Calculated properties

## Be<sub>3</sub>Al<sub>3</sub>C<sub>3</sub>N (#160)
r²SCAN results
average sound velocity v<sub>m</sub>: 7.93 km/s
maximum speed of sound in any direction: 12.38 km/s
minimum acoustic velocity v<sub>min</sub> over all propagation directions: 6.55 km/s
Z<sub>ac</sub> (polycrystalline): 33.3 MRayl
Cahill–Watson–Pohl κ<sub>L</sub>,min at T = 300 K: 1.78 W m-1 K-1

## ThAsPo<sub>2</sub> (#63)
r²SCAN+rVV10 results
solar absorptance of a flat surface: 41 %
LSPR quality factor −ε′/ε″ (λ = 633 nm): 0.00
reflectance at 633 nm: 47 %

## D03 Fe<sub>3</sub>Ge
GGA-PBE results
signed spin polarisation of the current (majority +, minority −): 28 %
majority-minus-minority spin difference in the squared Drude plasma frequency Δ(ω_p²): 5.6 eV²

## Y<sub>2</sub>Sc<sub>4</sub>TlPbC<sub>2</sub> (#139)
anisotropic Eliashberg theory in r²SCAN results
r2SCAN superconducting critical temperature from the anisotropic Eliashberg equations: 0.0 K

## Co2Os3Ir4C (P-3m1)
GGA-PBEsol results
enthalpy of formation: 0.1 eV per atom

## LiTi<sub>3</sub>P<sub>4</sub> (#166)
r²SCAN results
ρ<sub>calc</sub>: 3.47 g/cm^3
energy relative to competing phases: 85 meV atom⁻¹
atomization energy per atom: 4.70 eV per atom
DOS at the Fermi level: 0.36 per eV per atom

## K<sub>2</sub>GaNbS<sub>4</sub> (#121)
HSE06 results
theoretical minimum direct band gap: 2.15 eV

## Pd5AlI2 (I4/mmm)
PBEsol with the coupling to phonons results
γ: 7.88 mJ/(mol K²)